Simulation summary

* fcc Rh(100) under a thin melt-quenched Ru layer, layer of 28 atoms per nm², mean of 2 samples, 116 Å² surface cell: LAK + Boltzmann transport (remark: the same calculation in r2SCAN missed its lab check; a learned potential made the layer; so thin a layer can crystallize, which makes the result depend on the cell) diffusivity of surface scattering, 1 - p (0 if perfectly specular) 0.486, dρ/d(1/t) per surface in the thick-film limit 3.20 μΩ cm nm
* aqueous-phase Si–H scission of Si(OH)F2-H by the OH⁻ ion, associative pathway, 3 additional explicit waters, etchant concentration 1 mol/L: ωB97M-V/SMD//B3LYP-D4 (remark: this method missed its lab check) G_rel of the product complex (25 °C, reference: infinitely separated reactants) -141.4 kJ/mol
* amorphous In-Ga-Zn oxide (In:Ga:Zn = 4:2:3), O atom (bonded to 2 In and 2 Zn; 2.89 Å from the defect) at interstitial H (charge -1; as H on metal; nearest metals In at 1.8 Å, Ga at 2.3 Å, Ga at 2.7 Å, Zn at 2.8 Å and Zn at 3.0 Å): HSE06 on r²SCAN geometries (remark: such values missed their lab check; a learned potential made the glass; usually not the lowest form at this charge) electric quadrupole coupling constant C_Q of the O-17 nucleus 2.96 MHz
* tetragonal polymorph of HfO2 (P42/nmc) with tin replacing 6.25% of the host cations, no applied stress, one SQS realization with cell contents Hf30Sn2O64: r2SCAN (remark: the same calculation in r2SCAN+rVV10 missed its lab check; the tetragonal cell has distorted in this method) energy above the polar orthorhombic phase (Pca2_1) 69.4 meV per formula unit
* SiBr2/Mo(110): detailed balance with unit sticking on rev-vdW-DF2 (remark: this method missed its lab check on binding energies; some starts fell apart, so it may be short-lived) log10 of the rate constant for desorption in s⁻¹ at 200 °C -17.5, log10 of the rate constant for desorption in s⁻¹ at 300 °C -11.6, log10 of the rate constant for desorption in s⁻¹ at 400 °C -7.4
* wurtzite Al0.67Sc0.33N with B on 8.33% of the cation sites, (0001) film at -1% biaxial strain, one quasi-random Al28Sc16B4N48 cell, uniform polarization reversal through the layered hexagonal structure: HSE06 on r²SCAN+rVV10 geometries (remark: not checked against measurements) polarisation switching barrier 247.8 meV per formula unit
* amorphous indium gallium zinc oxide with an atomic ratio of In:Ga:Zn = 1:1:2, O atom (bonded to 1 Ga and 2 Zn; 3.25 Å from the defect) at an O vacancy holding two H (charge +2; as one H on metal and a hydroxyl; the missing O was bonded to 2 In and 2 Zn; nearest metals Zn at 1.8 Å, In at 2.1 Å, In at 2.4 Å, Zn at 3.0 Å and Ga at 3.4 Å): r2SCAN (remark: not checked against measurements; a learned potential made the glass; without the cell's charged background, about 0.2 eV higher per unit of positive charge; with the core hole its sign may differ) initial-state chemical shift of the O 1s binding energy from its mean in the defect-free film 0.30 eV, initial-state ΔBE(O 1s) vs. the same atom without the defect 0.32 eV
* gallium nitride (GaN) [P63mc, hexagonal], intrinsic I1 fault on the (0001) plane, 2% biaxial compressive strain in the plane, periodic repeat of 50 Å: HSE06 on r²SCAN geometries (remark: not checked against measurements) calculated bandgap narrowing 0.018 eV, ΔE_VBM (E_VBM minus that of the perfect crystal) 0.007 eV, conduction band offset relative to the perfect crystal (positive upward) -0.011 eV, calculated band gap of the unfaulted crystal 3.307 eV
* clean (001) surface of silicon with 2×1 periodicity, reaction SnH4(g) → SnH3* + H* (dissociative adsorption) at neighbouring atoms of two dimers in one row (bare Ge and bare Ge), lateral cell area of 2.36 nm²: r²SCAN+rVV10 R(Sn-Ge) in the transition-state geometry, new bond 3.18 Å, R(H-Ge) in the transition-state geometry, new bond 1.74 Å, TS bond length of the Sn–H bond that is cleaved 1.93 Å, lower bound on the TS imaginary frequency 59 cm⁻¹
* isolated neutral P–Pt atom pair, lowest state found, referenced to the free atoms: scalar-relativistic r²SCAN (remark: not checked against measurements; lacks spin-orbit coupling, which matters here) interaction energy at a separation of 1 Å 123.3 eV, interaction energy at a separation of 1.1 Å 75.06 eV, interaction energy at a separation of 1.2 Å 45.04 eV, interaction energy at a separation of 1.3 Å 25.99 eV, interaction energy at a separation of 1.4 Å 13.92 eV, interaction energy at a separation of 1.5 Å 6.240 eV
* TiBr4* dissociation to TiBr3* + Br* over Ti-precovered (17.6 nm⁻²), Si-terminated C54-TiSi2(111), lateral cell area: 1.36 nm²: harmonic transition-state theory on RPBE//rev-vdW-DF2 (remark: the program warned about an electronic state; it may split as it lands; may be too fast, as any rise to the separated fragments isn't counted) base-10 logarithm of the forward reaction rate constant in s⁻¹ at 200 °C 12.6, base-10 logarithm of the forward reaction rate constant in s⁻¹ at 300 °C 12.6, base-10 logarithm of the forward reaction rate constant in s⁻¹ at 400 °C 12.6
* N-doped SiGe (F-43m, 2.2×10²⁰ cm⁻³, 0.926% of Si sites substituted), ordered alloy, periodically repeated neutral dopants, lattice constants fixed at the undoped r2SCAN values, no SOC: LAK on r²SCAN geometries (remark: not checked against measurements; other states lie between the host-like edges) calculated dopant-induced band-gap change ΔEg between host-derived band edges 0.030 eV
* the product complex of the gas-phase silylation NbF5 + SiHCl3 → Nb(SiCl3)F4 + HF, singlet: PBE0-D3(BJ)//ωB97X-D3(BJ) (remark: not checked against measurements) 298 K enthalpy referenced to the isolated reactants 112.8 kJ/mol
* bare NiSi(010), in the setting Pnma, whose b is the shortest axis, Si atom (in H7NSi3; bonded to 3 H and N) of reacted trisilylamine (split into H7NSi3 (on Ni and Si), H (on Si) and H (on Ni)), coverage 0.89 per nm²: r²SCAN on r²SCAN+rVV10 geometries (remark: the thin slab distorts; the surface is metastable, as it has a lower form; other products may be lower) Bader atomic charge q(Si) in the electronic ground state 2.70 e, Si Bader charge (core-hole state, incl. hole charge) 1.85 e, Bader electrons gained by the adsorbate upon core-hole creation (overestimates the charge transfer) 0.65
* aqueous reaction between HF and Si(OH)2F-CH2SiH3 (a cluster analogue of SiC or SiCO) that breaks the Si–C linkage, microsolvated by 3 additional H2O, c(etchant) = 1 mol/L, direct path without an adduct: ωB97M-V/C-PCM//B3LYP-D4 (remark: this method missed its lab check) maximum Gibbs energy rise from the reactants or any minimum to a later transition state at 25 °C 162.7 kJ/mol, log10 of the per-bond transition state theory rate in s⁻¹ at 25 °C in 1 M etchant -15.7
* a single Al adatom on Al(111) with Ta in a quarter of its top layer: PBEsol (remark: not checked against measurements; the added element's arrangement is assumed) lowest hopping diffusion barrier 0.366 eV, Ea (exchange mechanism, adatom with surface atom) 0.452 eV
* a-Al2O3 (7.2 OH/nm²), reaction Mo(CO)6 → Mo(CO)5* + CO at a full inhibitor layer of methanethiol (bound by MeSH + OH* → CH3S* + H2O; 4.5 per nm²), 10 Pa gas pressure, 1.11 nm² cell: transition-state theory on rev-vdW-DF2//r²SCAN+rVV10 (remark: not checked against measurements; from a constrained structure, not a true saddle; one patch of a glass that a learned potential made; the slab has a lower form; with estimated vibrations) log10 of net reaction events per site per second at 150 °C, disregarding competing reactions -27.2, log10 of net reaction events per site per second at 250 °C, disregarding competing reactions -22.0, log10 of net reaction events per site per second at 350 °C, disregarding competing reactions -18.4
* hydroxylated (-111) surface of monoclinic ZrO2, with 4.5 bridging OH groups per nm², (1-ethyl-1,4-cyclohexadiene)(ethylbenzene)ruthenium adsorbed, slab cell with a surface area of 1.33 nm²: optB88-vdW//r²SCAN+rVV10 (remark: not checked against measurements) adsorption energy of the intact molecule, negative when bound -1.19 eV
* gas-phase electron-impact dissociative ionization SnClBr + e⁻ → Br⁺ + SnCl + 2e⁻: PBE0-D3(BJ)//ωB97X-D3(BJ) (remark: not checked against measurements) thermochemical threshold at 0 K 15.14 eV
* baddeleyite-type hafnium oxide, Co_i, spin magnetic moments of 2 and 1 μB in charge states +3 and +2, respectively: DD-r²SCAN total mass-weighted distortion ΔQ (+3/+2) 1.91 amu^½ Å, maximum atomic displacement between charge states +3 and +2 0.07 Å
* V_O filled by two H in low-density amorphous InGaZnO4 (mass density 5.53 g/cm³), site-averaged: r²SCAN + transition-state theory (remark: a learned potential made the glass; not checked against measurements) decimal logarithm of the per-second rate of the lowest-barrier step from two metal-bonded H to H2 at 100 °C, charge 0 -4.4, decimal logarithm of the per-second rate of the lowest-barrier step from two metal-bonded H to H2 at 250 °C, charge 0 0.7, decimal logarithm of the per-second rate of the lowest-barrier step from two metal-bonded H to H2 at 400 °C, charge 0 3.6
* zero-bias junction of w-Al0.67Sc0.33N(0001) with C-terminated TiC(111) on both sides, 8 cation planes across the film, ordered cation sublattice with zigzag chains of the minority species, film's in-plane lattice imposed on NaCl-type TiC, no domain walls: r²SCAN+rVV10 (remark: not checked against measurements; the electrode is strained by up to 7.1%; an electrode reconstructed; an interface reacted; a band edge is near the Fermi level in r2SCAN+rVV10, so carriers may spill into the film) zero-field OOP polarization of the mid-film geometry (layered-hexagonal ref.) 96.7 μC/cm2, dielectric displacement at the film centre 92.3 μC/cm2
* rutile SnO2 [P42/mnm], Se on O's site, in the growth that favours it most, with chemical potentials relative to the elements of -0.37 eV for Se and -2.54 eV for O: r²SCAN with HSE06 band edges (remark: an unsure finite-size correction; not checked against measurements) defect formation energy at the valence band maximum (q = +6) -3.90 eV, defect formation energy at the valence band maximum (q = +5) -3.06 eV, defect formation energy at the valence band maximum (q = +4) -2.42 eV, defect formation energy at the valence band maximum (q = +3) -0.63 eV
* 180° polarization domain wall on (31-40) in wurtzite-structure LiI, an IDB* broken by a kink at every 3.5 cells, which steps forward by shifting these kinks along, with both directions across the polar axis strained by +3%: PBEsol (remark: not checked against measurements) domain wall formation energy (DWE) 17.6 mJ/m², DW migration barrier (whole wall, one step) 9.7 mJ/m², polarisation difference between the two domains separated by the wall 39.3 μC/cm2
* the gas-phase reaction GaBr3(OH2) → GaBr3 + H2O: a collision-limit estimate on ωB97M-V//PBE0-D3(BJ) (remark: not checked against measurements) upper limit of log10 k∞ (k∞ in s⁻¹) at 200 °C 8.6, upper limit of log10 k∞ (k∞ in s⁻¹) at 300 °C 10.0, upper limit of log10 k∞ (k∞ in s⁻¹) at 400 °C 10.9
* gas-phase reaction CH3CH(OH)CH2NCH2 → CH3CHOH + CH2NCH2: RPBE//PBE0-D3(BJ) (remark: not checked against measurements) reaction enthalpy at 298 K 250.6 kJ/mol
* clean Si(111)-2×2 with adatoms, band of the Si-B stretch of BH3 bonded to Si (mixed with the motion of the slab's own bonds; one mode per cell) at the reacting site after the step B2H6(g) → BH3* + BH3(g) (at an adatom and the nearest rest atom (bare Si and bare Si)), A_cell = 1.5 nm²: PBEsol (remark: the product may have lower forms) mean bond length ⟨r⟩ of the stretching bonds 2.002 Å
* diamond (carbon), (V_C + V_C) complex, charge +1, spin 1/2, about Cs symmetry, nucleus: C with 3 C at 1.49 to 1.50 Å, 3.07 Å from the atom with the most spin, mean of 2 alike: HSE06 (remark: may be spin-contaminated) isotropic HFCC for ¹³C 98.4 MHz, anisotropic ¹³C HFC A_aniso (A∥ = A_iso + 2A_aniso) 28.2 MHz, spin density integrated over the atom's Voronoi cell 0.275 electrons, site-projected net spin of s character (PAW sphere) 0.019 electrons, l = 1 component of the spin population in the atom's PAW sphere 0.156 electrons
* bare (10-10) face of hexagonal wurtzite ZnO, etch step *OH + *OH → *O + H2O(g) (H2O forming from OH and a neighbouring OH; once the site has reacted with 2 HCl), A = 1.34 nm² per surface cell: r²SCAN+rVV10 (remark: not checked against measurements; the initial surface may have a lower form) ΔE‡ 1.94 eV, reverse barrier from the adsorbed products 0.90 eV
* Al-substituted TiO2 in the brookite phase (2 Al replacing Ti, 1 O vacancy, 16-f.u. cell), lowest-energy configuration found, zero stress, space group P1: HSE06 on r²SCAN+rVV10 geometries (remark: not checked against measurements; the brookite cell's phonons weren't tested) calculated Eg 4.03 eV
* clean Ru(0001), reaction HfCp(NMe2)3 → C11H22HfN3* + H* (by C-H scission; HfCp(NMe2)3 = (cyclopentadienyl)tris(dimethylamido)hafnium) at a full inhibitor layer of pyridine (bound by pyridine → pyridine*; 2.5 per nm²), 10 Pa gas pressure, 1.57 nm² cell: transition-state theory on r²SCAN+rVV10 (remark: not checked against measurements; a product has no bond to the surface, and might desorb; an unconfirmed saddle; assumes that the H is carried off; with estimated vibrations) log10 of net reaction events per site per second at 150 °C, disregarding competing reactions -6.8, log10 of net reaction events per site per second at 250 °C, disregarding competing reactions -6.8, log10 of net reaction events per site per second at 350 °C, disregarding competing reactions -6.8
* fivefold-coordinated site on ScF3(100), reaction Sc* + F* + SiCl4(g) → ScCl* + SiFCl3(g) at a top Sc atom (originally bonded to 5 F), A = 1.62 nm² per surface cell: r²SCAN+rVV10 (remark: not checked against measurements) ligand uptake energy (negative = exothermic) -0.50 eV